{"formula": "plasma-free ALD of Rh on Rh(111) with (C5H4Et)Rh(CO)2 pulsed first, O2 second and CH3OH third", "case": "doses: 10 Pa for 2 s then 100 Pa for 10 s then 100 Pa for 10 s, with 5 s purges", "xc": "a mean-field microkinetic model on r²SCAN+rVV10//rev-vdW-DF2 (worse than guessing on published processes)", "remark": "this model missed its lab check; the model has no sink for the precursor's carbon, so any that stays limits growth; the slab's lower magnetic state isn't used; no growth of Rh, with solid C favoured; that may be false, as this functional puts deposition too far uphill", "net Rh growth per cycle (100 °C) [atoms/nm²]": 0.00}